Computed values

Task: estimate the DFT-r2SCAN result for ZrMn3Pt12 (space group P4/mmm, no. 123).
Answer: Mn spin moment magnitude (with SOC) 4.08 μ_B and total spin moment (SOC included) 13.68 μB per formula unit

Q: What does r²SCAN+U shifted to the HSE06 gap give for NiAl2TeO6 (space group C2/c, no. 15)?
A: The long-wavelength limit of the optical refractive index n_∞ is 1.97, the optical permittivity ε_opt is 3.89, the optical constant n at 589 nm is 2.02, the birefringence in the long-wavelength limit is 0.086, the Δn(589 nm) is 0.095 and the V-number is 29.

Task: estimate the DFT-HSE06 result for HfSnGe2O7 (space group C2, no. 5).
Answer: theoretical lowest direct bandgap 4.11 eV, theoretical band gap in the presence of spin-orbit coupling 4.04 eV and theoretical direct band gap with SOC 4.09 eV

Task: estimate the r²SCAN+U result for Cu3SnF8 (space group C222).
Answer: mean Bader atomic volume of copper 12.9 Å^3, mean Bader atomic volume of tin 9.4 Å^3 and mean Bader atomic volume of fluorine 15.3 Å^3